1. K2NaSc9In6Se18 (Cmcm): r2SCAN density ρ 4.75 g/cm^3, energy relative to the most stable decomposition products 33 meV atom⁻¹, cohesive energy (E_coh) 4.27 eV/atom
2. K2InIO6 (Fm-3m): r2SCAN density ρ 5.29 g/cm^3, energy relative to the most stable decomposition products 35 meV atom⁻¹, cohesive energy (E_coh) 3.50 eV/atom
3. cesium tantalum niobium sulfide (CsTa26Nb4S4) (I4/mmm): r2SCAN density ρ 13.15 g/cm^3, energy relative to the most stable decomposition products 9 meV atom⁻¹, cohesive energy (E_coh) 7.30 eV/atom, total DOS at the Fermi energy 0.87 per eV per atom
4. GaAl2Si2As3 (Pmn21): r2SCAN density ρ 3.78 g/cm^3, energy relative to the most stable decomposition products 50 meV atom⁻¹, cohesive energy (E_coh) 3.87 eV/atom
5. Ce2Y2FeCo3Si4 (Cmm2): r2SCAN density ρ 6.11 g/cm^3, energy relative to the most stable decomposition products 33 meV atom⁻¹, cohesive energy (E_coh) 5.10 eV/atom, total DOS at the Fermi energy 0.83 per eV per atom
6. Te17Se12 (P1): r2SCAN+rVV10 density ρ 5.13 g/cm^3, energy relative to the most stable decomposition products 122 meV atom⁻¹, cohesive energy (E_coh) 2.46 eV/atom
7. intermetallic Ca2Mg (Fddd): r2SCAN density ρ 1.58 g/cm^3, cohesive energy (E_coh) 1.99 eV/atom, total DOS at the Fermi energy 0.931 per eV per atom
8. CsNi12CuZn9Sb2 (P4/mmm): r2SCAN density ρ 8.04 g/cm^3, cohesive energy (E_coh) 3.38 eV/atom, total DOS at the Fermi energy 0.316 per eV per atom
9. cesium gallium selenide (CsGaSe2) (I-4m2): r2SCAN density ρ 5.04 g/cm^3, cohesive energy (E_coh) 3.21 eV/atom
10. intermetallic Rh3AgSn2 (C2/m): r2SCAN density ρ 11.16 g/cm^3, energy relative to the most stable decomposition products 11 meV atom⁻¹, cohesive energy (E_coh) 4.62 eV/atom, total DOS at the Fermi energy 0.34 per eV per atom
11. PbGa2O4 (Ama2): r2SCAN density ρ 6.43 g/cm^3, energy relative to the most stable decomposition products 1 meV atom⁻¹, cohesive energy (E_coh) 4.68 eV/atom
12. palladium indium boride (Pd6In2B) (Fm-3m): r2SCAN density ρ 10.71 g/cm^3, energy relative to the most stable decomposition products -60 meV atom⁻¹, cohesive energy (E_coh) 4.48 eV/atom, total DOS at the Fermi energy 0.38 per eV per atom